When a Ca atom occupying a Si lattice site in 4H-SiC (4H polytype, charge 0, spin 1, on the quasi-cubic site of Si, about Cs symmetry, nucleus: C with 3 Si at 1.81 to 1.82 Å and 1 Ca at 2.23 Å, 3.72 Å from the atom with the most spin) is calculated with DD-PBE0 on HSE06 geometries, the ¹³C isotropic hyperfine parameter a_iso is 7.44 MHz, the dipolar ¹³C hyperfine coupling constant T (A∥ = a_iso + 2T) is 9.74 MHz and the integrated spin magnetization in the atom's Voronoi volume is 0.195 electrons.

We ran HSE06 on Ga on Si's site next to interstitial Cr in diamond cubic Si (space group Fd-3m) (net spin 4 μB at charge +1 and 5 μB at charge 0) (remark: such energies were too low in their lab check) and found that its vertical emission energy for radiative electron capture at charge state +1 is 0.80 eV, its vertical electron photoionization energy of the defect in charge state 0 is 0.94 eV, its E_em^vert (h⁺ capture, initial q = 0) is 0.20 eV and its vertical photoionisation energy for hole release from charge state +1 is 0.34 eV.

When a C atom (bonded to 3 H and N; one of 10 alike) of intact adsorbed Ta(NMe2)5 on HfO2 (amorphous, 6.7 surface OH per nm²) (coverage 0.84 × 10¹⁴ cm⁻²) is calculated with r²SCAN on r²SCAN+rVV10 geometries (remark: one small patch, and a learned potential made the glass; a bond of the surface opens), the ground-state Bader charge of C is 0.28 e, the Bader charge on C in the core-hole state, including the charge of the hole is -0.79 e, the ΔN_Bader of the adsorbate (core-hole state minus ground state, overestimates charge transfer) is 0.10 and the initial-state C 1s CLS range over like atoms (max − min) is 0.52 eV.

We ran r²SCAN on Cl on S's site next to interstitial H in zinc-blende ZnS (space group F-43m) (charge 0, C2v symmetry, local vibrational mode: the 3rd highest of 4, a bend or wag of H across its bonds to Zn and Zn) and found that its mode kinetic energy fraction on the defect H is 0.96 and its displacement angle θ relative to ⟨110⟩ (defect H) is 0 °.